Computed values

According to PBE+D3, RbKCd$_2$Cl$_6$ (rubidium potassium cadmium chloride) [No. 123] (remark: doubtful: it includes the strain energy of another functional's geometry) has an alloy formation enthalpy from the Pm$\bar{3}$m parent compounds RbCdCl$_3$ and KCdCl$_3$ of -0.065 meV per atom.
According to LDA, Zr$_\text{In}$ in ScCdInO$_4$ (scandium cadmium indium oxide) [No. 160] (1 in every 4 substituted) has a lattice parameter along the a axis of 3.421 Å, a c lattice constant of 27.40 Å, an average of the 6 shortest interatomic distances from the doping site of 2.161 Å and a change in cell volume per atom of 0.166 %.